First-principles data

According to DD-PBE0 on HSE06 geometries, Li on Ga's site next to Mg on Ga's site in wurtzite GaN (P63mc) (charge -1, spin 1, about Cs symmetry, nucleus: Ga with 4 N at 1.92 to 1.96 Å, 5.13 Å from the atom with the most spin) (remark: the isotropic part lacks core polarization) has a Fermi contact term for ⁶⁹Ga of -45.8 MHz and a ⁶⁹Ga anisotropic hyperfine parameter b (A∥ = a + 2b) of 1.22 MHz. At the PBEsol on HSE06 geometries level, a selenium substitutional on oxygen (SeO) in monoclinic Ga₂O₃ (charge +3, spin 1/2, on the O site with 3 Ga at a mean 1.91 Å, about C1 symmetry, nucleus: Ga with 5 O at 1.88 to 2.02 Å and 1 Se at 2.89 Å, 2.89 Å from the atom with the most spin) (remark: this charge is never the stable one; the isotropic part lacks core polarization) shows a Fermi contact term for ⁶⁹Ga of -11.2 MHz and a ⁶⁹Ga anisotropic hyperfine parameter b (A∥ = a + 2b) of 1.31 MHz.